Calculated properties

At the GGA-PBEsol level, Sr$_2$Fe$_3$O$_5$ [Cmmm] (spins alternating (100) planes) shows a DOS near E$_F$ (about ±0.4 eV) of 0.656 states/eV per atom, a max. atomic spin moment m$_s$ of 2.842 Bohr magnetons and an energy difference E − E(FM start) of 30.95 meV per Fe atom.